Crystal; Space group; Theory; E_form [eV per atom]
tetragonal WCoCuAl; P4mm, no. 99; PET-OMat-S (machine-learned potential); 0.04